Simulation summary

According to PBEsol, AgCu3Pd2Sn2 in R3m has a density of 10.19 g/cm³, a mean distance to the nearest neighbour of 2.613 Å, a lattice constant a of 4.410 Å, a lattice constant c of 21.73 Å and a mean distance from the Pd site to its 14 nearest neighbours of 2.901 Å.
According to PBE, MnFeCo6 in No. 123 has a density of 8.701 g/cm³, a mean distance to the nearest neighbour of 2.494 Å, a lattice constant a of 3.543 Å and a mean distance from the Co site to its 12 nearest neighbours of 2.502 Å.
At the PBE level, Sc2NiFeO6 in R3 shows a density of 4.648 g/cm³, a mean distance to the nearest neighbour of 1.977 Å, a lattice constant a of 5.176 Å, a lattice constant c of 13.88 Å and a mean distance from the Ni site to its 6 nearest neighbours of 2.061 Å.
At the PBEsol level, BaGeCO in No. 160 shows a density of 5.033 g/cm³, a mean distance to the nearest neighbour of 2.146 Å, a lattice constant a of 3.680 Å, a lattice constant c of 20.08 Å and a mean distance from the Ba site to its 4 nearest neighbours of 2.656 Å.